Calculated properties

Task: estimate the ωB97M-V/SMD//B3LYP-D4 result for aqueous HF + H$_3$O⁺ attack breaking the Si-O bond of Si(CH$_2$NH$_2$)(OH)$_2$-OSiH$_3$ (cluster model of a low-k dielectric film or a silane monolayer) (3 further explicit waters, etchant at 1 mol/L, its parts already together, associative path) (remark: this method missed its lab check).
Answer: implicit solvation term in ΔG‡ (25 °C) -6.4 kJ/mol, ΔZPVE term in ΔG‡ (25 °C) 6.4 kJ/mol, thermal enthalpy component of the free energy barrier at 25 °C -5.2 kJ/mol and contribution of the entropy of activation to ΔG‡ at 25 °C (−TΔS‡) 11.0 kJ/mol

Task: estimate the HSE result for F at an interstitial site in sapphire (alumina) (charge +1).
Answer: distance between F and its nearest Al neighbour 1.80 Å, F–Al stretching force constant for the nearest Al atom 7.5 eV/Å², F–Al distance to the 2nd nearest Al atom 1.90 Å, bond-stretching force constant between fluorine and its 2nd closest aluminum atom 2.6 eV/Å², distance between F and its nearest O neighbour 2.09 Å and F–O stretching force constant for the nearest O atom 7.3 eV/Å²

Task: estimate the RPBE//rev-vdW-DF2 result for the reaction Ta(N(CH3)2)5* → Ta(N(CH3)2)4* + N(CH3)2* on N-terminated ε-TaN(10-11) (remark: the top lies below the separated reactants or products).
Answer: E$_{TS}$ − E(gas-phase reactant) 0.59 eV

Task: estimate the r²SCAN result for an O atom (bonded to 3 Ga; 2.75 Å from the defect) at an O vacancy holding one H (charge +1; as H on metal; the missing O was bonded to 1 In and 2 Ga; nearest metals Ga at 2.0 Å, In at 2.1 Å, Ga at 3.0 Å, Ga at 3.1 Å and Ga at 3.6 Å) in amorphous indium-gallium oxide (1:5 In:Ga) (remark: such values missed their lab check; a learned potential made the glass).
Answer: ¹⁷O NMR quadrupolar coupling parameter C_Q 4.50 MHz and η (EFG) 0.62

Task: estimate the rev-vdW-DF2 result for (CH3)2NNH2* dissociation to CH3N(CH2)NH2* + H* on PF3/Ir(111) with 2.9 PF3 species/nm² (1.03 nm² cell) (remark: this method missed its lab check on clean surfaces' barriers).
Answer: activation energy (E$_a$) relative to the adsorbed reactant state 0.91 eV and transition-state energy relative to that on the clean surface, both referenced to the gas phase 0.04 eV

Q: What does DD-PBE0 on HSE06 geometries give for Al on Hf's site next to Ti on Hf's site in monoclinic HfO2 (P21/c) (charge 0, spin 1/2, about C1 symmetry, nucleus: O with 1 Ti at 1.89 Å and 2 Hf at 2.12 to 2.21 Å, 2.65 Å from the atom with the most spin) (remark: a lower, rearranged state exists)?
A: The isotropic hyperfine parameter a for ¹⁷O is -9.36 MHz, the ¹⁷O anisotropic HFCC A$_{aniso}$ (A∥ = A$_{iso}$ + 2A_aniso) is -7.81 MHz and the spin-up minus spin-down electron count in the atom's Voronoi cell is 0.045 electrons.

Q: What does r2SCAN on r2SCAN+rVV10 geometries give for a W atom (bonded to 6 F, and to N of the surface) of intact adsorbed WF6 on amorphous Si$_3$N$_4$ terminated with 4.3 F and 4.3 NH per nm² (coverage 0.86 per nm²) (remark: one small patch, and a learned potential made the glass; the surface is metastable, as it has a lower form; at best metastable, as a reacted form is lower; less sure, as electrons probably drifted into a level that the hole pulls down)?
A: The Bader charge of W with the core hole (hole charge included) is 3.17 e and the adsorbate Bader electron gain in the core-hole state (overstates charge transfer) is 0.39.

Task: estimate the LAK + Landauer transport result for the bcc-W Σ11[1-10](332) STGB with C impurities (interstitial, 1.06 solute atoms per nm²) (remark: the same calculation in r2SCAN missed its lab check on pure metals' clean boundaries; the functionals differ widely on the added resistance; may not be converged).
Answer: additional specific resistance due to the solute -0.13 fΩ m², specific resistance (resistance × area) 2.10 fΩ m², mean reflection coefficient for electrons 60.6 % and area-normalized Landauer conductance 0.2890 ×10¹⁵ S/m²

Q: What does r2SCAN ΔSCF on r2SCAN+rVV10 geometries give for a surface O atom (bonded to H and Zn, and to In of the adsorbate; 0.6 Å above the adsorbate-free surface's top heavy atom) beside the adsorbed product of the step O-H* + InCp → O-In* + CpH on hydroxylated wurtzite ZnO(0001), with 5.6 bridging OH per nm² (coverage 0.92 per nm²) (remark: its lab check passed, but had no case like this; the slab has an unscreened polarization field; the product may have lower forms)?
A: The final-state component of the O 1s CLS (referenced to the substrate line) is 0.89 eV.

Q: What does HSE06 on r2SCAN+rVV10 geometries give for Ca-substituted wurtzite ZnO (25% cation-site substitution) ((0001) film at -1% biaxial strain, one quasi-random Zn36Ca12O48 cell, lowest unconstrained path found for polarization reversal in 48 formula units) (remark: not checked against measurements)?
A: The polarization reversal barrier is 37.3 meV per formula unit.

Q: What does LAK on r2SCAN geometries give for a Zn atom (bonded to 4 O at 1.94 to 2.00 Å) in amorphous In-Zn oxide (In:Zn = 1:2) (defect-free, quenched sample 3) (remark: such values missed their lab check; a learned potential made the glass)?
A: The electric quadrupole interaction constant C_Q(⁶⁷Zn) is -6.2 MHz.

Task: estimate the transition-state theory on r2SCAN+rVV10 result for the reaction O-GeH3* + O3 → O-GeH2(OOOH)* (oxidant's insertion; following O-H* + Ge2H6 → O-GeH3* + GeH4; the grafted Ge is bonded to one O of the surface; GeH3 = germyl) on α-cristobalite SiO2(101) with 4.9 single silanols per nm² (1.63 nm² cell) (remark: not checked against measurements; one determinant describes ozone poorly).
Answer: log10 of the reaction rate per free site in s⁻¹ from the gas at 1 Torr and 100 °C 3.8, log10 of the reaction rate per free site in s⁻¹ from the gas at 1 Torr and 200 °C 3.4, log10 of the reaction rate per free site in s⁻¹ from the gas at 1 Torr and 300 °C 3.1, log10 of the reaction rate per free site in s⁻¹ from the gas at 1 Torr and 400 °C 2.9, log10[k(100 °C)/s⁻¹], starting from the adsorbed state 9.8 and log10[k(200 °C)/s⁻¹], starting from the adsorbed state 10.1

Task: estimate the r2SCAN+rVV10 result for the reaction Ge-Se + H2S → Ge-SH + H-Se of one molecule with one Ge-Se bond in GeSe$_2$ (amorphous) (lowest found in a search over such bonds) (remark: barely checked against measurements; a learned potential made the glass; probably about 0.2 eV too low, to judge by coupled cluster on molecules; the attacked bond doesn't fully break).
Answer: saddle-point energy (isolated molecule + pristine glass taken as zero) 0.40 eV

Q: What does LAK on r2SCAN geometries give for an O atom (bonded to 3 In; 3.97 Å from the defect) at an O vacancy holding one H (charge -1; as H on metal; the missing O was bonded to 3 In and 1 Ga; nearest metals In at 1.9 Å, In at 2.0 Å, Ga at 2.1 Å, In at 2.7 Å and Ga at 3.7 Å) in amorphous indium-gallium oxide (3:1 In:Ga) (remark: such values missed their lab check; a learned potential made the glass; it may ionize in a larger cell; metals trap two of the electrons, and in HSE06 such forms are almost never as stable as charge +1)?
A: The ¹⁷O NMR quadrupolar coupling parameter C_Q is 4.35 MHz.

Q: What does RPBE give for diffusion of Ti along the Ru(0001)–TiN(111) coincidence boundary, TiN being N-terminated (matched at 16:13 surface cells, rotated by 13.9°, TiN strained by 0.3% and 0.3%) (remark: the same calculation in r2SCAN missed its lab check; an idealized interface)?
A: The solute segregation energy from the preferred site in bulk ruthenium (negative for binding) is -2.07 eV.

Task: estimate the RPBE//rev-vdW-DF2 result for the decomposition of SiCl$_4$* to SiCl$_3$* + Cl* over silicon-terminated tetragonal MoSi$_2$(112) with preadsorbed fluorine (14.5 atoms/nm²) (1.24 nm² cell) (remark: the surface itself rearranges; the layer has a lower arrangement that the search missed; the saddle has no imaginary mode on a rigid slab; may include a further rebuilding of the surface; the saddle is mainly another motion than the bond's breaking; the reactant is unbound in this method, so this means little).
Answer: activation energy (E$_a$) relative to the adsorbed reactant state 3.96 eV

Q: What does r²SCAN give for a Ga atom (bonded to 4 O; 3.65 Å from the defect) at interstitial H (charge +1; as a hydroxyl; nearest metals In at 2.6 Å, Ga at 2.6 Å, In at 2.7 Å, In at 2.8 Å and In at 3.5 Å) in amorphous indium-gallium oxide (2:1 In:Ga) (remark: such values missed their lab check; a learned potential made the glass)?
A: The ⁷¹Ga C_Q is -16.9 MHz and the η (EFG) is 0.82.

Q: What does HSE06-D3(BJ)//r2SCAN+rVV10 give for the reaction La(dmae)* + Cl* + Hdmae(g) → La(dmae)2* + HCl(g) (dmae = 2-dimethylaminoethoxide) at a top La atom (originally bonded to 8 Cl) on LaCl3(10-10) (1.96 nm² cell) (remark: not checked against measurements)?
A: The reaction energy for uptake of the ligand is 0.04 eV.

Task: estimate the rev-vdW-DF2 result for an ordered monolayer of the alkene C10H20 (C-H* + R-CH=CH2 → C-CH2CH2R*, R = octyl) on diamond(111) with each outermost C atom bearing one H (5.21 molecules per nm², 2 per cell) (remark: this kind of calculation missed its lab check; such changes were mostly too negative).
Answer: vacuum level shift ΔE$_{vac}$ on coating, excluding band bending -0.43 eV

Task: estimate the harmonic transition-state theory on r2SCAN+rVV10//rev-vdW-DF2 result for the elementary step Al(CH$_3$)$_3$I* → Al(CH$_3$)$_3$* + I* on the Al/Cu-terminated θ-CuAl$_2$(101) surface (remark: the same calculation in rev-vdW-DF2 missed its lab check on barriers; only an estimate, as no saddle converged).
Answer: log10 of the forward rate constant in s⁻¹ at 200 °C 11.7, log10 of the forward rate constant in s⁻¹ at 300 °C 11.9, log10 of the forward rate constant in s⁻¹ at 400 °C 12.0 and log10 of the site-normalized backward rate constant in s⁻¹ at unit coverages, 300 °C 7.5

Task: estimate the r2SCAN+rVV10 result for a single Ru adatom at an A step (with a square microfacet) of Mg(0001) (remark: this method missed its lab check on barriers; the adatom is metastable, as it's lower once it enters or rearranges the surface; it may sink or react before it hops).
Answer: E$_a$ for hopping on the upper terrace 0.076 eV, step-edge diffusion barrier (hopping along the step's foot) 0.811 eV, step-down diffusion barrier via atomic exchange, relative to the upper-edge site 0.076 eV and E$_{ES}$ (exchange), descent saddle relative to terrace saddle 0.000 eV

Task: estimate the r2SCAN+rVV10 with PBEsol's Born charges and ε∞ result for rutile TiO2 with 1 Ce for Ti in 16 formula units (stress-free, space group Cm, the ideal rutile cell's axes a ≤ b, single domain at 0 K and fixed strain) (remark: this method missed its lab check; the rutile cell can't hold a distortion that may lower it; functionals disagree over twofold along one direction; functionals disagree on how polar it is; the cell is polar, so this may be a frozen ferroelectric's response; undoped rutile TiO2 comes out much too soft).
Answer: average static permittivity ⟨ε$_s$⟩ 650, ε$_a$(0) 238, b-axis static dielectric constant 241 and c-axis static dielectric constant 1470

Task: estimate the GGA-PBEsol result for single-layer NbOI$_2$-type NbOClI with Cl up and I down (relaxed from a polar start) (remark: the same calculation in r2SCAN+rVV10 missed its lab check).
Answer: chain-axis polar displacement of the metal ions 0.084 Å

Q: What does ωB97M-V/SMD//B3LYP-D4 give for Nb-O bond breaking by H3PO4(aq) in Nb2O5 modeled as a NbO(OH)2-ONbO(OH)2 cluster (3 further explicit waters, etchant at 1 mol/L, a path on which the metal first binds the new group) (remark: this method missed its lab check; the metal has fewer neighbors than in many solids, so may react far more easily than its film; the metal may hold too few waters; ωB97M-V's barriers on metals are below measured ones; forms with a further bridge, which can be much lower, were left out)?
A: The per-bond log10 TST rate (rate in s⁻¹) for 1 M etchant at T = 25 °C is 5.9.

Q: What does transition-state theory with Eckart tunneling on PBE0-D3(BJ)//ωB97X-D3(BJ) give for the gas-phase formation of MoH$_2$Cl$_2$ and HCl from MoHCl$_3$ and H$_2$ by protonolysis (remark: the same calculation in ωB97M-V missed its lab check on rates)?
A: The log10 k at 100 °C (high-pressure limit, k in cm³ molecule⁻¹ s⁻¹) is -28.3, the log10 k at 200 °C (high-pressure limit, k in cm³ molecule⁻¹ s⁻¹) is -24.7, the log10 k at 300 °C (high-pressure limit, k in cm³ molecule⁻¹ s⁻¹) is -22.3 and the log10 k at 400 °C (high-pressure limit, k in cm³ molecule⁻¹ s⁻¹) is -20.7.

Q: What does r²SCAN give for mode I cleavage on (111) in niobium (Im-3m) (remark: this method missed its lab check; r2SCAN probably overstates the clean faces' magnetism; leaves out plastic flow and lattice trapping)?
A: The lowest mode-I Griffith critical stress intensity K$_G$ among all crack-front directions is 0.60 MPa m^0.5 and the highest mode-I Griffith critical stress intensity K$_G$ among all crack-front directions is 0.62 MPa m^0.5.

Task: estimate the TASK result for an N vacancy near the interface of Si$_3$N$_4$ deposited on the polar faces of GaN (3.9 Å into the GaN from interface 1, the Ga face, (0001), of GaN against Si3N4) (remark: one site in one model; the same calculation in HSE06 missed its lab check).
Answer: defect transition level (+1/0) above E$_V$ of GaN 2.37 eV and defect transition level (0/-1) above E$_V$ of GaN 2.68 eV

Q: What does rev-vdW-DF2 with spin-orbit coupling give for a SnSSe (S-Sn-Se from the bottom) on ZrSe$_2$ bilayer in AbC AbC stacking (sites lettered from the bottom, anions in capitals, strained to a common lattice) (remark: not checked against measurements; rough, as the gap is nearly or fully closed)?
A: The VB edge position at Γ relative to E$_{vac}$ on the upper side is -5.408 eV, the layer-resolved VBM weight (layer 1, numbered bottom to top) is 100 %, the layer-resolved VBM weight (layer 2, numbered bottom to top) is 0.00 %, the M-valley conduction band edge E$_c$ relative to the vacuum level on the upper side is -5.367 eV, the share of the CBM partial charge density in layer 1 from the bottom is 39 % and the share of the CBM partial charge density in layer 2 from the bottom is 61 %.

Q: What does r2SCAN + Kubo-Greenwood on PBEsol geometries give for randomly placed Sn atoms on Al sites in NiAl (Pm-3m) (25.0 per 100 lattice sites, or 50% of the Al sites, atoms at rest, averaged over directions) (remark: the lattice partly rebuilt itself on relaxing; a cell changed shape, which a film might not allow)?
A: The electrical resistivity in the T → 0 limit is 37.4 μΩ-cm and the ratio of residual resistivity ρ$_0$ to defect content is 1.5 μΩ cm per % of sites.

Q: What does r²SCAN give for Sb substituting for La in hexagonal lanthanum oxide (net spin 0 μB at charge +2 and 1 μB at charge +1, in a metastable form at charge +1) (remark: one charge is never the lowest (negative U))?
A: The ΔQ (+2/+1) is 6.77 amu^½ Å and the maximum ionic displacement between the +2 and +1 charge states is 0.75 Å.

Task: estimate the r²SCAN result for monoclinic Hf$_{0.5}$Zr$_{0.5}$O$_2$, space group P21/c (clamped to the polar phase's (011) plane at 0% biaxial strain, in its own lowest orientation, one quasi-random Hf16Zr16O64 cell) (remark: not checked against measurements).
Answer: calculated E$_{gap}$ 4.57 eV

Q: What does r2SCAN+rVV10//rev-vdW-DF2 give for RuCl2(CO)3 adsorbed on Al-terminated RuAl(100) precovered with 5.6 CH3 per nm² (1.07 nm² cell) (remark: the same calculation in rev-vdW-DF2 missed its lab check on clean surfaces; the layer rearranges into a higher form than its reference, and a lower one may exist)?
A: The adsorption energy E$_{ads}$ (negative = bound) is -2.97 eV.